DFT results

Pd2PtZn2O8 (C2/m)
functional: r²SCAN
mean distance from Pd to its 6 nearest neighbours: 2.005 Å
mean distance from Pt to its 6 nearest neighbours: 2.026 Å

Pt₂NiPdS₈ (#2)
functional: r2SCAN+D3(BJ)
mean distance from Pd to its 6 nearest neighbours: 2.388 Å

PdPt₂Zn₂O₈ (#5)
functional: r²SCAN
mean distance from Pd to its 6 nearest neighbours: 2.010 Å
mean distance from Pt to its 6 nearest neighbours: 2.025 Å

YbPd3Pt2 (Cmmm)
functional: r²SCAN
mean distance from Pd to its 6 nearest neighbours: 2.673 Å